tantalum nitride (space group P-6m2), cleavage fracture along a (10-10) sheet of O_i defects, WC-type structure, 2.95 O per nm² or 1 per 4 primitive cells of the plane, neutral cell, cut between atomic planes 1.70 Å apart, with N outermost on one side and Ta on the other | r²SCAN+rVV10 on r²SCAN geometries (remark: not checked against measurements; r2SCAN probably overstates the clean faces' magnetism; the clean faces are a reconstruction, which may need heat to form) | E_seg per O atom (bulk → relaxed cleavage surface, negative values weaken cohesion): -2.14 eV | relative change in relaxed work of separation with respect to the pure crystal: -20.5 % | Griffith work of fracture after relaxation (both fracture surfaces together): 3.93 J m⁻²
monolayer α-In2Se3-type AlGaTe3 whose planes run Te, Al, Te, Ga, Te from the bottom, relaxed from a polar start, fourfold metal below and sixfold above | r²SCAN+rVV10 (remark: not checked against measurements; the polar form is unstable; another form is lower than the polar one) | minimum Al–Te distance for 4-fold coordinated Al: 2.54 angstrom | largest Al–Te interatomic distance for Al with 4 neighbours: 2.67 angstrom | minimum Ga–Te distance for 6-fold coordinated Ga: 2.73 angstrom | largest Ga–Te interatomic distance for Ga with 6 neighbours: 2.94 angstrom